First-principles data

compound; symmetry; method; result
Sr2SbO2Te2; C2/m; r²SCAN+rVV10; "absorption of a small sphere in water (400 to 700 nm) 6.4 μm²/μm³; absorption of a small sphere in water (700 to 1350 nm) 2.6 μm²/μm³"
Au8ZnIn2; Immm; r2SCAN; states at the Fermi level 0.28 per eV per atom
BaCaPBr; R3m; r²SCAN+rVV10; mean electron mass 0.50 m_e
NaInTe2; I4/mcm; r²SCAN+rVV10 shifted to the HSE06 gap; "calculated onset above band gap 1.00 eV; onset of direct absorption at 10 per μm 2.58 eV; direct absorption at 589 nm 0.12 per μm; efficiency of an ideal solar cell 0.5 μm thick by direct absorption 8.9 %"